First-principles data

HSE06+BSE run on Sc2H2IBr3 (P3m1, no. 156) finished: real part of the complex refractive index at 589 nm with excitonic effects = 2.656
vdW-DF-cx run on LaFeIrSi2 (I-4m2, no. 119) finished: DOS near E_F (about ±0.2 eV) = 0.540 states/eV per atom
mBEEF run on CoNi5S8 (F-43m, no. 216) (remark: doubtful: it includes the strain energy of another functional's geometry) finished: formation energy = -0.35 eV atom⁻¹
mBEEF run on MgLa2CoCu (P4/mmm), on the lattice of MgLa2CoAg finished: total magnetic moment per atom = 0.00 μ_B/atom